Simulation summary

With r2SCAN+rVV10, we obtain for tetragonal La₄IrS₃ in I4/mmm, #139 a partial DOS of La 5d states at EF per eV and La atom of 1.49, a partial DOS of La 4f states at EF per eV and La atom of 0.15, a partial DOS of Ir 5d states at EF per eV and Ir atom of 0.55 and a partial DOS of S 3p states at EF per eV and S atom of 0.079.